Calculated properties

PET-OMat-S (machine-learned potential) run on As2Li3Y (P-3m1, trigonal) finished: bulk modulus = 56 GPa
r2SCAN meta-GGA run on MnCo2Al (Fm-3m) finished: density of states within about 0.2 eV of the Fermi level = 0.568 states/eV per atom, mean Fermi velocity = 1.893 10⁵ m/s, spin polarisation near the Fermi level = 30.94 %, largest spin moment on one atom = 2.918 μB
MS0 run on InY2Zn (P4/mmm, tetragonal), uniaxially strained by +2.4% along [001] finished: volume = 24.6 Å³/atom
HSE06 hybrid DFT run on orthorhombic CsPbBr3 (Pnma), -1.6% uniaxial strain along [010] finished: computed smallest direct gap = 3.881 eV